{"compound": "wurtzite-derived Mg2SbN3", "space_group": "Cmc21", "method": "r²SCAN+rVV10", "density ρ [g/cc]": 4.38, "energy relative to the most stable decomposition products [meV/atom]": -32, "atomisation energy per atom [eV atom⁻¹]": 4.05}
{"compound": "B₂Hf₂In", "space_group": "P6₃/mmc, #194", "method": "r²SCAN+rVV10", "theoretical band-gap energy [eV]": 0.00}